DFT results

With r²SCAN with a full core hole, we obtain for an O atom (neighbours Ga at 1.84 Å (which has 4 O), Ga at 1.84 Å (4 O), Zn at 2.02 Å (4 O)) in a-InGaZnO4 at a low density of 5.24 g/cm³ (melt-quench model no. 7, without defects, 1 eV smearing, energy calibration from the experimental ZnO peak position) (remark: not checked against measurements; a learned potential made the glass) a X-ray absorption cross-section σ at O K-edge peak 1 of 2 of 1.40 Mb and a σ_abs at O K-edge peak 2 of 2 of 0.36 Mb. Calculations on an O atom (neighbours Ga at 1.84 Å (which has 4 O), Ga at 1.96 Å (5 O), In at 2.12 Å (5 O)) in amorphous In-Ga-O with In:Ga = 1:5 (melt-quench model no. 7, without defects, 1 eV smearing, energy calibration from the experimental ZnO peak position) with LAK with a full core hole on r²SCAN geometries (remark: not checked against measurements; a learned potential made the glass) yield a X-ray absorption cross-section σ at O K-edge peak 1 of 3 of 1.01 Mb, a σ_abs at O K-edge peak 2 of 3 of 0.75 Mb and an O K-edge absorption cross section at the 3rd of 3 peaks of 0.66 Mb.